First-principles data

We ran r²SCAN on r²SCAN+rVV10 geometries on the reaction Si-O + HCl → Si-Cl + H-O of one molecule with one Si-O bond in amorphous SiO2 of ordinary density, built by bond switching (at one 1.62 Å bond picked as typical, with the attacked Si bonded to 4 O, and the leaving O to 2 Si at an angle of 156° to the bond) (remark: barely checked against measurements; the glass is a bond-switching model; probably about 0.2 eV too low, to judge by coupled cluster on molecules; the attacked bond doesn't fully break) and found that its TS energy (relative to the isolated molecule and bare glass) is 1.98 eV and its Ea (from the molecule's lowest state next to the bond) is 2.15 eV.